DFT results

HSE06 predicts that a F-for-O substitution paired with a F-for-O substitution in zirconium orthosilicate (#141) (charge +1, spin 1/2, about C2 symmetry, nucleus: O with 1 Si at 1.63 Å and 2 Zr at 2.14 to 2.25 Å, 4.28 Å from the atom with the most spin, mean of 2 alike) (remark: this charge is never the stable one) has a principal component of A(¹⁷O) with the smallest absolute value of -0.88 MHz, an intermediate-magnitude principal value of the ¹⁷O hyperfine tensor of -0.92 MHz, a largest-magnitude principal value of the ¹⁷O hyperfine tensor of -1.34 MHz and an A_iso^core(¹⁷O) of -0.01 MHz. r2SCAN+rVV10 gives the band of the symmetric C-H stretch of CH3 bonded to Al (one mode per cell) at the reacting site after the step AlHMe2 → AlMe2* + H* on pristine Mo(110) slab (1.1 nm² cell) (remark: not checked against measurements; the product may have lower forms) an IR intensity per cell from the dynamic dipole normal to the surface of 6.4 km/mol. LAK on r2SCAN geometries predicts that an In atom (bonded to 6 O at 2.09 to 2.26 Å) in a-In–Ga–Zn–O with cation ratio In:Ga:Zn = 4:1:1 (defect-free, quenched sample 7) (remark: such values missed their lab check, which had only other elements; a learned potential made the glass) has a ¹¹⁵In C_Q of 137 MHz. HSE06-D3(BJ)//r2SCAN+rVV10 gives the reaction O-H* + AlMe3 → O-AlMe2* + CH4 (first ligand exchange) on hydroxylated wurtzite-structure ZnO(101̄0) slab with 3.0 on-top OH, 3.0 bridging OH and 3.0 H₂O per nm² (1.34 nm² cell) (remark: r2SCAN+rVV10 missed its lab check on barriers) an activation energy with respect to the adsorbed reactant of 0.59 eV, a transition state energy with respect to the isolated reactants of -0.98 eV and a reverse activation energy from the adsorbed products of 2.32 eV.